r²SCAN+rVV10//rev-vdW-DF2 predicts that (CH3)2NNH2* → CH3N(CH2)NH2* + H* on Mo(110) already carrying 2.9 × 10¹⁴ (CH3)3CN/cm² (lateral cell area: 1.75 nm²) (remark: the same calculation in rev-vdW-DF2 missed its lab check on clean surfaces' barriers) has a forward barrier Ea,fwd, referenced to the adsorbed reactant of 0.37 eV. LDA gives (Ga, P) co-doped monoclinic Hf0.5Zr0.5O2 (P21/c) with 3.12% Ga and 3.12% P on the cation sites (fully relaxed, single Hf15Zr15GaPO64 SQS) (remark: not checked against measurements) an average high-frequency dielectric constant ε∞ of 5.03. HSE06 predicts that the point defect Be_B in h-boron nitride (at the measured lattice, charge 0, spin 1/2, about C2v symmetry, nucleus: N with 2 B at 1.44 Å and 1 Be at 1.58 Å, with the most spin) has a ¹⁴N A-tensor eigenvalue of smallest magnitude of -8.35 MHz, an intermediate-magnitude principal value of the ¹⁴N hyperfine tensor of -8.43 MHz, a largest-magnitude principal component of the nitrogen-14 hyperfine interaction of 59.7 MHz and a core-polarization contribution to the ¹⁴N isotropic hyperfine coupling constant of -22.2 MHz. RPBE on rescaled PBEsol geometries predicts that the (40-41) surface of Co (cobalt metal) (space group No. 194) (miscut from (10-10), no reconstruction, short first interlayer spacing on the terrace, second-lowest-energy step-edge termination (PBEsol), minimum coordination number 6 at Co) (remark: not checked against measurements) has a specific surface energy of 2.20 J m-2. Measurements on Co (Fm-3m) find a mean surface energy of 2.282 J/m² (high temperature, near melting point). TASK on r²SCAN geometries predicts that cubic BN (F-43m) doped with Sn on 6.25% of the B sites (5.3×10²¹ cm⁻³) (periodic dopants in charge state q = 0, undoped lattice parameters from r2SCAN, w/o SOC) (remark: not checked against measurements) has a spectral weight of the unfolded band at the Fermi surface of 69 %, a Sn character of the band at the Fermi surface of 19 % and a contribution of the replaced host atom to the band at the Fermi surface before doping of 4.1 %. r²SCAN predicts that interstitially incorporated Ag in amorphous La2O3 (charge: 0, configurational average over supercells) (remark: a learned potential made the glass; charge or spin leaves the guest in some cells) has a Bader charge of Ag at the migration saddle point of 0.04 e, a total magnetisation at the diffusion saddle point of 1 Bohr magnetons, a distance from Ag to its nearest atom at the transition state of migration of 2.16 Å and a glass strain energy at the top of the migration barrier of 1.09 eV. r²SCAN gives TiO2 (titanium(IV) oxide) (space group No. 141) (anatase, pulled along [110] with all other stresses relaxed to zero) (remark: past the first instability in r2SCAN) a transverse strain along [001] at 22.5% tensile strain of -6.6 %, a transverse strain along [001] at 25% tensile strain of -7.1 %, a transverse strain along [001] at 27.5% tensile strain of -7.5 %, a transverse strain along [001] at 30% tensile strain of -8.0 %, a transverse strain along [001] at 32.5% tensile strain of -8.5 % and a transverse strain along [001] at 35% tensile strain of -8.8 %. RPBE//rev-vdW-DF2 gives HCOOH* dissociation to CHOH* and O* on Ru(0001) with 1.9 preadsorbed methylcyclopentadienyl groups per nm² (lateral cell area: 1.59 nm²) (remark: any barrier to entering the layer is left out) a transition-state energy relative to the gas-phase reactant of 0.92 eV.